DFT results

Ag8Hg3RhGe4Te8S8 (P1) by DFT (r2SCAN) -> D_calc 6.11 g/cm3, formation energy ΔEcp relative to the most competing phases 98 meV per atom, cohesive energy 2.89 eV/atom, DOS at EF 0.14 per eV per atom
gold scandium sulfide AuScS2 (R-3m, #166) by r2SCAN+rVV10 -> D_calc 5.68 g/cm3, cohesive energy 4.91 eV/atom
Sb3AsS6 (Pmc21, #26) by r2SCAN+D4 -> D_calc 4.34 g/cm3, formation energy ΔEcp relative to the most competing phases 21 meV per atom
MnPd5S (P4/mmm) by DFT (r2SCAN) -> D_calc 9.68 g/cm3, formation energy ΔEcp relative to the most competing phases 0 meV per atom, cohesive energy 4.17 eV/atom, DOS at EF 0.39 per eV per atom
Ag2ZnSnSe3S (Cm, #8) by r2SCAN+rVV10 -> D_calc 5.56 g/cm3, formation energy ΔEcp relative to the most competing phases 48 meV per atom, cohesive energy 3.24 eV/atom
Lu24Cu23BO72 (P-1, #2) by r2SCAN+U -> D_calc 8.68 g/cm3, formation energy ΔEcp relative to the most competing phases 91 meV per atom
Sr16Al24CO48Se3 (F-43m, #216) by DFT (r2SCAN) -> D_calc 3.17 g/cm3, cohesive energy 6.05 eV/atom, DOS at EF 0.166 per eV per atom
BaBS3 (P21/c, #14) by DFT (r2SCAN) -> D_calc 3.13 g/cm3, formation energy ΔEcp relative to the most competing phases 20 meV per atom, cohesive energy 4.72 eV/atom
palladium gallium phosphide Pd5GaP (P4/mmm, #123) by DFT (r2SCAN) -> D_calc 10.17 g/cm3, formation energy ΔEcp relative to the most competing phases -18 meV per atom, cohesive energy 4.40 eV/atom, DOS at EF 0.12 per eV per atom
orthorhombic chromium(III) molybdate (Pbcn, #60) by r2SCAN+U -> D_calc 3.55 g/cm3, formation energy ΔEcp relative to the most competing phases -21 meV per atom
rubidium indium telluride RbInTe (Pnma, #62) by rev-vdW-DF2 -> D_calc 4.60 g/cm3, formation energy ΔEcp relative to the most competing phases 66 meV per atom
CdZn(CO3)2 (R-3) by DFT (r2SCAN) -> D_calc 4.77 g/cm3, formation energy ΔEcp relative to the most competing phases -1 meV per atom, cohesive energy 5.02 eV/atom
intermetallic Os2BeGa (Fm-3m, #225), without spin polarization by DFT (r2SCAN) -> D_calc 15.31 g/cm3, cohesive energy 5.62 eV/atom, DOS at EF 0.737 per eV per atom
SnBrCl (Pnma, #62) by DFT (r2SCAN) -> D_calc 4.27 g/cm3, formation energy ΔEcp relative to the most competing phases -11 meV per atom, cohesive energy 2.96 eV/atom
Pt3Sb2 (Ibam) by r2SCAN+rVV10 -> D_calc 14.45 g/cm3, formation energy ΔEcp relative to the most competing phases -7 meV per atom, cohesive energy 5.16 eV/atom, DOS at EF 0.24 per eV per atom
NaTl(SO4)2 (C2/m, #12) by r2SCAN+rVV10 -> D_calc 4.43 g/cm3, formation energy ΔEcp relative to the most competing phases -15 meV per atom, cohesive energy 4.22 eV/atom
caesium tetrathiomolybdate (Cs2MoS4) (Pnma, #62) by DFT (r2SCAN) -> D_calc 3.39 g/cm3, formation energy ΔEcp relative to the most competing phases -91 meV per atom, cohesive energy 3.88 eV/atom
mu-Nb6Co7 (R-3m) by DFT-PBEsol -> D_calc 9.36 g/cm3, formation energy ΔEcp relative to the most competing phases 6 meV per atom, DOS at EF 1.18 per eV per atom
Nb2WSe2S4 (Cm) by rev-vdW-DF2 -> D_calc 6.16 g/cm3, formation energy ΔEcp relative to the most competing phases 34 meV per atom, DOS at EF 0.64 per eV per atom
intermetallic Fe3Ni4Ga (I4/mmm, #139) by DFT (r2SCAN) -> D_calc 8.57 g/cm3, formation energy ΔEcp relative to the most competing phases 38 meV per atom, cohesive energy 4.58 eV/atom, DOS at EF 0.49 per eV per atom
lithium cerium manganese oxide Li2CeMnO4 (I-4m2, #119) by r2SCAN+U -> D_calc 4.98 g/cm3, formation energy ΔEcp relative to the most competing phases 56 meV per atom
strontium gallium germanide SrGaGe2 (P-3m1, #164) by DFT (r2SCAN) -> D_calc 5.23 g/cm3, formation energy ΔEcp relative to the most competing phases 30 meV per atom, cohesive energy 3.56 eV/atom, DOS at EF 0.12 per eV per atom
In15Ge16TcTe48 (C2, #5) by r2SCAN+rVV10 -> D_calc 5.97 g/cm3, formation energy ΔEcp relative to the most competing phases 11 meV per atom, cohesive energy 3.14 eV/atom, DOS at EF 0.00 per eV per atom
Ba3SrRu2O9 (C2/c) by DFT (r2SCAN) -> D_calc 6.02 g/cm3, formation energy ΔEcp relative to the most competing phases -34 meV per atom, cohesive energy 5.39 eV/atom
intermetallic Sc2Ni2Pb (Cmmm, #65) by DFT (r2SCAN) -> D_calc 7.68 g/cm3, formation energy ΔEcp relative to the most competing phases 10 meV per atom, cohesive energy 4.53 eV/atom, DOS at EF 0.62 per eV per atom
ordered Sc1.5Al0.5N (P63/mmc, #194) by DFT-PBEsol -> D_calc 3.69 g/cm3, formation energy ΔEcp relative to the most competing phases 34 meV per atom, DOS at EF 0.37 per eV per atom
chromium titanium telluride CrTiTe5 (P21/m, #11) by r2SCAN+rVV10 -> D_calc 6.49 g/cm3, formation energy ΔEcp relative to the most competing phases 13 meV per atom, cohesive energy 3.53 eV/atom, DOS at EF 0.33 per eV per atom
rubidium magnesium zinc fluoride Rb2MgZnF6 (P4/mmm, #123) by DFT (r2SCAN) -> D_calc 4.57 g/cm3, formation energy ΔEcp relative to the most competing phases 1 meV per atom, cohesive energy 4.17 eV/atom
radium iridium oxide Ra2IrO5 (Pnma, #62) by r2SCAN+rVV10 -> D_calc 9.57 g/cm3, formation energy ΔEcp relative to the most competing phases -23 meV per atom, cohesive energy 5.19 eV/atom
calcium lanthanum nitride CaLaN (P4/nmm, #129) by DFT (r2SCAN) -> D_calc 4.29 g/cm3, formation energy ΔEcp relative to the most competing phases 54 meV per atom, cohesive energy 4.57 eV/atom, DOS at EF 0.45 per eV per atom
intermetallic ScPd6Bi (P4/mmm, #123) by DFT (r2SCAN) -> D_calc 11.26 g/cm3, formation energy ΔEcp relative to the most competing phases -4 meV per atom, cohesive energy 4.42 eV/atom, DOS at EF 0.23 per eV per atom
titanium cobalt germanide TiCo6Ge6 (P6/mmm, #191) by DFT (r2SCAN) -> D_calc 8.50 g/cm3, formation energy ΔEcp relative to the most competing phases 76 meV per atom, cohesive energy 4.48 eV/atom, DOS at EF 0.40 per eV per atom